DFT-PBEsol predicts that monoclinic Na$_{2}$YLaO$_{4}$ (space group P2/m) has a B$_{0}$ of 78 GPa.

DFT-PBEsol predicts that orthorhombic Sc$_{4}$SnSe$_{3}$ (space group Cmmm) (in the Sc$_{4}$GeSe$_{3}$ lattice) has a B$_{0}$ of 100 GPa.

SevenNet-l3i5 (machine-learned potential) predicts that tetragonal MgB$_{2}$Se$_{4}$ (space group I4/m) (in the MgB$_{2}$S$_{4}$ lattice) has a B$_{0}$ of 71 GPa.

PET-OMat-S (machine-learned potential) gives CoIrNiAl (space group Pmmm) a B$_{0}$ of 203 GPa.

DFT-PBEsol gives trigonal W$_{2}$RuCo$_{2}$Si$_{4}$ (space group P3m1) a B$_{0}$ of 216 GPa.

DFT-r2SCAN predicts that monoclinic Mg$_{6}$O$_{5}$Se (space group C2/m) has a B$_{0}$ of 129 GPa.

DFT-PBEsol predicts that hexagonal SrOs$_{2}$O$_{6}$ (space group P6$_{3}$/mcm) has a B$_{0}$ of 101 GPa.

PET-OMAD-S (machine-learned potential) predicts that tetragonal ordered CdS$_{0.5}$Se$_{0.25}$Te$_{0.25}$ (space group P$\bar{4}$m2) has a B$_{0}$ of 52 GPa.